DFT (r2SCAN) predicts that a Ga atom (neighbours O at 1.83, 1.85, 1.86 and 1.88 Å; nearest metal Zn at 2.83 Å; 2.54 Å from the defect) at interstitial H (charge 0; as H on metal; nearest metals Zn at 1.8 Å, Ga at 2.5 Å, Ga at 2.6 Å, Ga at 2.8 Å and Zn at 2.9 Å) in amorphous InGaZnO4 (remark: a learned potential made the glass; the structure isn't a minimum in HSE06; this form is never the stable one in HSE06) has an integrated s spin density within the atom's PAW sphere of -0.002 electrons, an atomic p spin population (PAW sphere) of -0.003 electrons and a d-orbital spin population in the atom's PAW sphere of 0.000 electrons.